First-principles data

formula & symmetry & system & method & remark & result & measured \\
\hline
tetragonal AlLa2Mg & P4/mmm & Si at the Al position, 1/8 substitution & AM05 & doubtful: it includes the strain energy of another functional's geometry & ΔE_sub -0.43 eV & - \\
tetragonal Ba6CaMg(100) surface & I4/mmm & 12.7 Å thick film & r2SCAN meta-GGA & - & surface energy 0.33 J/m^2 & - \\
orthorhombic AuSn(100) surface & Pnma & 8.7 Å thick film & r2SCAN meta-GGA & doubtful & E_vac − E_F 4.39 eV & - \\
tetragonal Pt4W(110) surface & I4/m & 8.8 Å thick film & GGA-PBEsol & - & surface energy 2.57 J/m^2 & - \\
orthorhombic ordered Hf0.5Ti0.5Te2 & Imma & In at the Hf position, 1/4 substitution & GGA-PBEsol & - & electronic density of states near the Fermi level (within about 0.4 eV) 0.464 states/eV per atom & - \\
trigonal BeTe2Zn & P3m1 & - & HLE17 & - & m_e* 0.21 m0 & - \\
C6Hf5Ta & - & thin (010)-oriented layer, slab thickness ca. 15 Å, Miller indices {110} in the underlying cubic lattice, Si substitution at the outermost C positions & GGA-PBEsol & - & nearest-neighbor distance averaged over all atoms 2.254 angstrom; thickness t measured between outermost atomic centres 14.72 angstrom; separation between a replacement atom and the closest atom in the rest of the thin film 2.527 angstrom & - \\
tetragonal Al6GaN8Y & P-42m & Sc at the Y position, 1/4 substitution & HSE06 hybrid DFT & - & calculated largest eigenvalue gap in the neighborhood of the Fermi level 3.913 eV; calculated energy gap between occupied and unoccupied states 3.913 eV & - \\
tetragonal germanium disulfide & I-42d & Ti at the Ge position, 1/10 substitution & evGW0@r2SCAN & - & calculated largest eigenvalue gap in the neighborhood of the Fermi level 3.789 eV; calculated energy gap between occupied and unoccupied states 3.789 eV & undoped GeS2 (phase not stated): band gap 3.4 eV \\
trigonal C4SiTaTi2 & P3m1 & Ge at the C position (next to 3 Si and 1 Ta), 1/16 substitution & rev-vdW-DF2 & - & electronic density of states near the Fermi level (within about 0.4 eV) 0.252 states/eV per atom & - \\
orthorhombic InMnScSe3(110) surface & Cmcm & 3.7 Å thick film & HSE06 hybrid DFT & not the ground state; doubtful & electron affinity (EA) 3.57 eV & - \\
monoclinic Br2CdI2Pb & C2/m & isolated sheet, 2-layer slab & N12 & - & electron affinity (EA) 3.61 eV & - \\